First-principles data

At the CCSD(T)//ωB97X-D3(BJ) level, the gas-phase dissociation GeHMe2Cl → GeHMeCl + CH3 (remark: not checked against measurements) shows a bond dissociation energy at 0 K of 3.45 eV. At the PBE0-D3(BJ)//ωB97X-D3(BJ) level, the removal of one hydrogen atom from an isolated MoH(CO)2 molecule to leave Mo(CO)2 (remark: not checked against measurements; a ground state's spin is unsure) shows a bond dissociation energy at 0 K of 2.70 eV. According to B2GP-PLYP-D3(BJ)//ωB97X-D3(BJ), the removal of one hydrogen atom from an isolated HNCO molecule to leave NCO (parent molecule: isocyanic acid) (remark: not checked against measurements) has a bond dissociation energy at 0 K of 4.73 eV. At the B2GP-PLYP-D3(BJ)//ωB97X-D3(BJ) level, the gas-phase dissociation SiH3(NMe2) → SiH3 + NMe2 (remark: not checked against measurements) shows a bond dissociation energy at 0 K of 3.79 eV. According to B2GP-PLYP-D3(BJ)//ωB97X-D3(BJ), the gas-phase dissociation Te(vinyl)Cl → Te(vinyl) + Cl (remark: not checked against measurements) has a bond dissociation energy at 0 K of 2.55 eV. According to PBE0-D3(BJ)//ωB97X-D3(BJ), the gas-phase dissociation RuS → Ru + S (remark: not checked against measurements; an atom's spin-orbit lowering may be too small) has a bond dissociation energy at 0 K of 4.01 eV. According to PBE0-D3(BJ)//ωB97X-D3(BJ), the gas-phase dissociation Si(NMe2)3(OMe) → Si(NMe2)2(OMe) + NMe2 (remark: not checked against measurements) has a bond dissociation energy at 0 K of 4.05 eV. At the B2GP-PLYP-D3(BJ)//ωB97X-D3(BJ) level, the gas-phase dissociation Si(OH)2(OMe)2 → Si(OH)(OMe)2 + OH (remark: not checked against measurements) shows a bond dissociation energy at 0 K of 5.83 eV. According to B2GP-PLYP-D3(BJ)//ωB97X-D3(BJ), cleavage of the AsH2–SiH3 bond in gas-phase AsH2(SiH3) (remark: not checked against measurements) has a bond dissociation energy at 0 K of 2.73 eV. According to B2GP-PLYP-D3(BJ)//ωB97X-D3(BJ), the gas-phase dissociation TaF5(thf) → TaF4(thf) + F (thf: tetrahydrofuran) (remark: not checked against measurements) has a bond dissociation energy at 0 K of 6.40 eV. According to ωB97M-V//ωB97X-D3(BJ), the removal of one bromine atom from an isolated IrOBr2 molecule to leave IrOBr (remark: not checked against measurements; includes a large, rough spin-orbit shift) has a bond dissociation energy at 0 K of 2.51 eV. At the PBE0-D3(BJ)//ωB97X-D3(BJ) level, the gas-phase dissociation Ta(NEt)I3 → TaI3 + NEt (remark: not checked against measurements; a ground state's spin is unsure) shows a bond dissociation energy at 0 K of 6.17 eV. According to r2SCAN-D4//ωB97X-D3(BJ), the removal of one hydrogen atom from an isolated IrH(PF3)2 molecule to leave Ir(PF3)2 (remark: not checked against measurements) has a bond dissociation energy at 0 K of 3.18 eV. According to ωB97M-V//ωB97X-D3(BJ), the gas-phase dissociation SiH3(hfac) → SiH2(hfac) + H (hfac: hexafluoroacetylacetonato) (remark: not checked against measurements) has a bond dissociation energy at 0 K of 1.68 eV. According to B2GP-PLYP-D3(BJ)//ωB97X-D3(BJ), the gas-phase dissociation Si(CH2Ph)(OMe)3 → Si(CH2Ph)(OMe)2 + OCH3 (remark: not checked against measurements) has a bond dissociation energy at 0 K of 5.22 eV. According to B2GP-PLYP-D3(BJ)//ωB97X-D3(BJ), the removal of one chlorine atom from an isolated SOCl2 molecule to leave SOCl (remark: not checked against measurements) has a bond dissociation energy at 0 K of 2.09 eV.